Computed values

- Cu1 Mn1 Rb1 Se2 in I-4m2: r²SCAN shifted to the HSE06 gap computed onset above band gap 0.13 eV, onset of direct absorption at 10 per μm 3.16 eV, direct absorption at 589 nm 0.00 per μm, efficiency of an ideal solar cell 0.5 μm thick by direct absorption 8.7 %
- Bi2 O5 Sr2 in Ima2: DFT (r2SCAN) distance to the next valence band 0.94 eV
- Fe3Rh2Ir6 in P-1: DFT (r2SCAN) largest spin moment within a sphere 3.22 μB
- Al1 Ru1 Si1 in P-1: DFT (r2SCAN) interband ε2 (3 eV) 19, interband ε2 (5 eV) 18